First-principles data

monoclinic HfO2 (space group P21/c, no. 14), Er_Hf defect, defect charge -1, conc. 1E20 cm-3, w/o free-carrier scattering, directional avg. by r2SCAN + T-matrix and Boltzmann transport (remark: this method missed its lab check on dopants that give free carriers; the defect's scattering is probably a little low; the host's anharmonic force constants fit less well than usual) => lattice thermal conductivity at 300 K (free paths limited by boundaries to 20 nm) 5.26 W/(m K), lattice thermal conductivity at 300 K (free paths limited by boundaries to 100 nm) 8.20 W/(m K), lattice thermal conductivity at 300 K (free paths limited by boundaries to 1000 nm) 11.3 W/(m K)
OH-terminated α-cristobalite SiO2(101) bearing 4.9 single Si–OH groups per square nanometer, surface O atom (bonded to Si, and to W of the adsorbate; 0.1 Å above the adsorbate-free surface's top heavy atom) beside the adsorbed product of the step O-WF5* + AlMe3 → O-WMeF4* + AlMe2F (earlier: WF6 binds at O-H and loses F as HF), surface coverage 0.61 nm⁻² by r2SCAN+rVV10 (remark: the product may have lower forms) => bond length O-Si 1.65 Å, bond length O-W (to the adsorbate) 1.83 Å